DFT results

HSEsol gives CsK2Br3 (space group I4/mmm) an elastic stiffness c44 of 4.12 GPa, a Poisson's ratio from the Hill-averaged bulk and shear moduli of 0.288, a longitudinal sound speed in the polycrystalline material of 2.724 km s⁻¹, a polycrystalline transverse sound velocity of 1.486 km s⁻¹ and a Debye temperature from elastic constants of 144.6 K. DFT-PBEsol gives Zn3CdSn4As6Sb2 (space group P1) a volume of 27.2 Å³ per atom. HISS gives the (110) facet of tetragonal Ni3PtFe2Mn4 (space group P4mm, #99) (6.0 Å thick layer) (remark: doubtful) a vacuum work function of 4.23 eV. DFT-PBEsol predicts that orthorhombic Zn3Al3Y4 (space group Amm2, #38) has a volume of 21.2 Å³ per atom. DFT-PBEsol gives trigonal PbLiRbCl6 (space group P312, #149) a B_0 of 13 GPa. OFR2 gives cubic Co4MnY (space group F-43m, #216) a N(E) within ~0.4 eV of E_F of 0.932 states/eV per atom, a spin polarization P close to the Fermi level of -68.04 % and a highest spin magnetic moment among all atomic sites of 3.802 μ_B. DFT (LDA) gives Cd replacing In (Cd_In) (next to 2 Sb and 2 Te) in tetragonal In3AgSb2Te2 (space group P-4m2, #115) (substituted fraction x = 1/12) (remark: doubtful: it includes the strain energy of another functional's geometry) a substitution energy of 0.31 eV. r²SCAN+SOC predicts that the (110) facet of orthorhombic RhYGe (space group Pnma, #62) (3.6 Å thick layer) has a N(E) within ~0.2 eV of E_F of 0.753 states/eV per atom. SCAN+rVV10 gives the (110) surface of Ta3W2Mo (space group P4/mmm) (9.1 Å film) a vacuum work function of 4.85 eV. r²SCAN+D3(BJ)-ATM gives the (110) facet of orthorhombic Al2NP (space group Pmc21, #26) (6.0 Å thick layer) a calculated smallest valence-to-conduction band gap at the same k-point of 2.656 eV. v2-sregTM gives Zr replacing Ga (Zr_Ga) in chalcopyrite GaAgS2 (25% Zr-doped) a net spin magnetization integrated over the cell of 0.967 μ_B and a highest spin magnetic moment among all atomic sites of 0.503 μ_B. DFT (LDA) predicts that the (100) facet of orthorhombic Sc2Si3 (space group Fdd2, #43) (4.5 Å thick layer) (remark: doubtful: it includes the strain energy of another functional's geometry) has a surface energy σ of 1.42 J m-2.